Simulation summary

| formula | space group | case | theory | remark | surface energy [J/m²] | measured |
|---|---|---|---|---|---|---|
| CoCuAl2 | P4/mmm | (110) surface, 10.2 Å film | DFT-PBEsol | doubtful: it includes the strain energy of another functional's geometry | 1.81 | - |
| magnesium oxide | - | (001) surface, d_slab = 4.2 Å | PBE+D3(BJ) | doubtful: it includes the strain energy of another functional's geometry | 1.34 | surface energy = 1.2 J/m² ((001) face, extrapolated to 0 K, cleavage or contact angle) |
| α′-gallium(III) sulfide | Cc, No. 9 | (010) surface, d_slab = 6.4 Å | DFT-PBE | doubtful: it includes the strain energy of another functional's geometry | 0.38 | - |
| CrMnAlSb | P21 | (001) surface, 9.9 Å film | DFT-PBE | - | 0.93 | - |
| NiCu4Al5 | Cm, No. 8 | (010) surface, d_slab = 6.1 Å | DFT-r2SCAN | - | 1.58 | - |
| In2AlAs2Sb | Imm2, No. 44 | (100) surface, d_slab = 8.7 Å | PET-OMAD-S+D3(BJ) (machine-learned potential) | - | 0.76 | - |
| tetragonal zirconium oxysulfide | P4/nmm, No. 129 | (100) surface, d_slab = 3.6 Å | DFT-PBE | - | 0.29 | - |
| ordered W0.5Mo0.5Si2 | C2/m, No. 12 | (100) surface, d_slab = 3.9 Å | MACE-MPA-0 (machine-learned potential) | - | 2.16 | - |